Computed values

At the r²SCAN level, Zr4CuP in P4/mcc, tetragonal shows a lattice constant a of 6.499 Å and a lattice constant c of 5.355 Å. According to PBEsol, the (100) facet of NiAl2 in Immm, orthorhombic (thickness t = 4.7 Å) has a mean distance to the nearest neighbour of 2.529 Å, a distance between the film's outermost nuclei of 3.147 Å and a shortest distance between two atoms of 2.435 Å. According to PBEsol+D3(BJ), a 2D sheet of InSe3 in P1, triclinic (layer count 1) (remark: doubtful) has an electron affinity of 4.17 eV. At the HSE06 level, the (001) surface of RbNaMgO2 in C2/c (4.6 Å film) shows a theoretical band gap of 2.56 eV. At the HSE06 level, ordered Ta0.625Nb0.375 in P4/mmm, tetragonal shows a theoretical band gap of 0.00 eV. At the PET-OMAD-S (machine-learned potential) level, HgSnBi2 in Fm-3m, cubic shows a volume of 27.2 Å³/atom. At the PET-OMat-S (machine-learned potential) level, bismuth incorporated on the tellurium sublattice (BiTe) in a sheet of WSTe (1-in-12 replacement) shows a substitution energy of 1.11 eV. According to mBEEF, the (001) facet of Lu2ZrO5 in Cmcm, orthorhombic (thickness t = 16.1 Å) has an electron affinity of 1.44 eV. According to HSE06, ordered CsRb2Au3Sb1.5As0.5 in Pm, monoclinic (remark: doubtful: it includes the strain energy of another functional's geometry) has an energy of mixing from CsRb2Au3Sb2 and CsRb2Au3As2 in the R-3m structure of 1.634 meV/atom. According to r2SCAN+rVV10, fluorine incorporated on the oxygen sublattice (FO) (1-fold site) in SrFeCr2O8 in P-3, trigonal (1-in-24 replacement) has a density of states within about 0.4 eV of the Fermi level of 0.226 states/eV per atom, a spin polarisation near the Fermi level of -55.27 %, a net spin moment of the cell of 15 μB and a largest spin moment on one atom of 3.776 μB. According to PBEsol, the (100) facet of Mg4MnSTe4 in I-4, tetragonal (thickness t = 14.7 Å) has an electron affinity of 4.20 eV. At the PBEsol+DMFT level, manganese incorporated on the niobium sublattice (MnNb) in NbO in Pm-3m, cubic (1-in-12 replacement) shows a largest lasting moment of a d shell in the paramagnet of 4.260 μB and a largest instantaneous moment of a d shell of 4.362 μB.